[DFT (PBEsol)] Ag₂Sn, (100)-cut slab, about 7 Å thick, with indium in place of the outermost tin: average nearest-neighbor distance ⟨dNN⟩ = 2.819 angstrom, thickness between the outermost atoms = 5.257 angstrom, minimum distance d_min from a substitution site to any atom in the rest of the slab = 2.810 angstrom
[rev-vdW-DF2] Pd2Si in P31m, W substituting for Pd (4-fold site), 1 in 18 (remark: doubtful: it includes the strain energy of another functional's geometry): substitution energy E_sub = 2.83 eV
[optB88-vdW] TaWSe₂Te₂ in P3m1: density of states within about 0.4 eV of the Fermi energy = 0.414 states/eV per atom
[vdW-DF2] Co₂ZrSi₂ in I4/mmm: density of states within about 0.4 eV of the Fermi energy = 0.576 states/eV per atom
[SCAN] TiOsRuSi in F4̄3m: computed VBM–CBM gap = 0.17 eV
[DFT (r2SCAN)] SnSi3 in P1, neutral Si vacancy (site 2 of 6), 32-atom cell, Sn-rich: defect formation enthalpy ΔHf = 2.12 eV
[DFT (r2SCAN)] Pd₂Bi in Cmc2₁, (010)-oriented surface, 18.2 Å thick: work function Φ = 4.35 eV
[DFT (r2SCAN)] Hf₃PdNi₂Al₃ in P6̄2m: lattice parameter a = 6.941 angstrom, cell parameter along the c axis = 3.474 angstrom, density ρ = 9.626 g/cm^3, average nearest-neighbor distance ⟨dNN⟩ = 2.603 angstrom, minimum distance between any two atoms = 2.521 angstrom
[SevenNet-0 (machine-learned potential)] SrMgCu₂Ga₂ in C2/m, In-for-Mg substitution, 1 out of 4: substitution energy E_sub = 0.26 eV
[DFT (r2SCAN)] ordered Mg₄PdAg₂Sn₀.₅Si₀.₅ in C2/m: density of states within about 0.4 eV of the Fermi energy = 0.271 states/eV per atom
[DFT (r2SCAN)] MgLa₂O₄ in Cmce, (110)-oriented surface, 7.5 Å thick: surface energy per unit area = 1.39 J/m^2
[hybrid DFT (HSE06)] YCuSi in P6₃/mmc, Zn-for-Si substitution, 1 out of 8: substitution energy E_sub = 1.56 eV
[DFT (PBEsol)] Ag₃ScAl₂O₆ in C2/m: volume per atom = 11.8 Å³ per atom
[DFT (PBEsol)] Rb₃O₄F in I4/mmm, (100)-oriented surface, 10.1 Å thick: work function Φ = 3.62 eV
[DFT (PBEsol)] Ta₆CrAlC₄ in P6̄m2, neutral Al-on-Ta antisite defect (site 1 of 3), supercell size: 48 atoms: density of states within about 0.4 eV of the Fermi energy = 0.394 states/eV per atom
[HSE06+D3(BJ)] Ga8Te3SeS4 in P1, neutral S-on-Te antisite (site 3 of 3), 32-atom cell, from the pure elements (remark: doubtful: it includes the strain energy of another functional's geometry): defect formation enthalpy ΔHf = -0.58 eV
[DFT (r2SCAN)] V3Ag2 in I4/mmm, (110) surface, 6.4 Å film: surface energy per unit area = 1.83 J/m^2
[DFT (PBEsol)] MoRu₂Ni, (100)-cut slab, film thickness ca. 8 Å, Miller–Bravais indices {11-20} in the hexagonal parent, Co substitution at the outermost Ni positions: density of states within about 0.2 eV of the Fermi energy = 1.205 states/eV per atom, electron spin polarization in an energy window around EF = -7.53 %, maximum spin magnetic moment on a single atom = 1.428 Bohr magnetons
[PET-OMAD-S (machine-learned potential)] Ca₃IrAl₃Si₂ in P6̄2m: K0 = 76 GPa
[M05] ordered GaP₀.₂₅As₀.₂₅Sb₀.₅ in Pmm2: computed largest Eg near the Fermi energy = 1.444 eV, computed energy of the lowest unoccupied state relative to the highest occupied state = 1.444 eV
[hybrid DFT (HSE06)] ordered CdSnP₁.₅Sb₀.₅ in C2: computed largest Eg near the Fermi energy = 0.788 eV, computed energy of the lowest unoccupied state relative to the highest occupied state = 0.788 eV
[DFT-LDA] Pb₆STe₅ in P3̄m1, (101̄0)-oriented surface, 7.8 Å thick: ionization potential = 4.72 eV
[r2SCAN+D3(BJ)+SOC] KCaBiI₆ in P312, (112̄0)-oriented surface, 15.8 Å thick (remark: doubtful: it includes the strain energy of another functional's geometry): surface energy per unit area = 0.24 J/m^2
[DFT (r2SCAN)] NiAgCu₂In₂ in P3m1, (112̄0)-oriented surface, 4.4 Å thick (remark: doubtful): density of states within about 0.2 eV of the Fermi energy = 0.410 states/eV per atom